Calculated properties

Task: estimate the r2SCAN+rVV10 result for NaCl-type InTe (111) on top of hexagonal BaAgP (11$\bar{2}$0), lattice match 3 (remark: this method failed a lab check: work of separation).
Answer: separation work 1.15 J m⁻²

Q: What does r2SCAN+rVV10 with HSE06 band edges give for tetragonal MgF$_2$ (100)/rhombohedral CuAlO$_2$ (11$\bar{2}$0)?
A: The VBM of MgF$_2$ relative to CuAlO$_2$ is -5.07 eV and the CBM of MgF$_2$ relative to CuAlO$_2$ is 1.07 eV.